Formula, Symmetry, Functional, net magnetic moment μ [Bohr magnetons per atom]
NbIrCo4, F-43m, DFT (PBEsol), 0.91
VS₂, R-3m, rVV10, 0.17